Calculated properties

PBEsol predicts that a neutral Y vacancy (site 2 of 3) in Y3Sc4InN8 (space group Pmmm) (32-atom cell) has a mean outward shift of the defect site's first shell of neighbours of 0.113 Å and a largest shift of a host atom of 0.139 Å.

AM05 predicts that In2NAs(11-20) surface (space group P3m1, No. 156) (film thickness 5.8 Å) (remark: doubtful: it includes the strain energy of another functional's geometry) has a surface energy of 0.43 J/m2.

PET-OMAD-S (machine-learned potential) predicts that the (100) surface of ZrO2 (space group Pca21) (8.0 Å film) (remark: doubtful) has a surface energy of 1.33 J/m2. Measurements on ZrO2 (amorphous) find a mean surface energy of 0.7 J/m² (surface enthalpy, derived from calorimetric data).

r2SCAN gives MoRu (space group P-6m2, No. 187) a density of states within about 0.4 eV of the Fermi level of 0.907 states/eV per atom.

r2SCAN+rVV10 predicts that ordered WS0.75Se0.5Te0.75 (space group Pm, No. 6) has a formation energy of -0.46 eV/atom.

PBEsol gives MnFe3 (space group Pm-3m, No. 221) (remark: doubtful) a volume of 10.0 Å³/atom.

LDA predicts that a 2D slab of ordered PtSSe0.5Te0.5 (space group P3m1, No. 156) (1-layer) (remark: doubtful) has an electron affinity of 5.31 eV.

PBEsol gives aluminum replacing cobalt (AlCo) in CoCu (space group R-3m, No. 166) (x_Al = 25%) a lattice constant a of 2.487 Å, a lattice constant c of 12.52 Å, a mean distance from the doped site to its 12 nearest neighbours of 2.510 Å and a change in volume per atom of 2.804 %.

r2SCAN predicts that ordered Zn0.5Cd0.5O(110) surface (space group P4/mmm, No. 123) (film thickness 6.8 Å) has a mean distance to the nearest neighbour of 2.160 Å, a distance between the film's outermost nuclei of 4.724 Å and a shortest distance between two atoms of 2.053 Å.

LDA gives LiIrGa2(110) surface (space group Fm-3m, No. 225) (film thickness 4.3 Å) a density of states within about 0.2 eV of the Fermi level of 0.391 states/eV per atom.

r2SCAN predicts that the (11-20) surface of Sr2N (space group R-3m) (3.8 Å film) (remark: doubtful: it includes the strain energy of another functional's geometry) has a surface energy of 0.49 J/m2.

PBE predicts that Sn substituting for Mo in WMoN2 (space group P63/mmc) (12.5% Sn) has a lattice constant a of 2.871 Å, a lattice constant c of 11.60 Å, a mean distance from the doped site to its 6 nearest neighbours of 2.308 Å and a change in volume per atom of 2.043 %.

PBEsol gives rock-salt ScN(110) surface (space group Fm-3m, No. 225) (film thickness 11.1 Å) a surface energy of 2.96 J/m2.

PET-OMat-S (machine-learned potential) gives Ta2NbP3 (space group P-62m) a bulk modulus of 197 GPa.

PBEsol predicts that Cd6TeSSe4 (space group Cm) has a formation energy of -0.53 eV/atom.

MACE-MPA-0 (machine-learned potential) predicts that Ga4Al2P3SbAs2 (space group Cm, No. 8) has a bulk modulus of 74 GPa.